Calculated properties

According to N12-SX, a film, in (010) orientation, of PbS2 (t ≈ 10 Å, outermost Pb atoms replaced with Sn) has an electron affinity of 3.4 eV.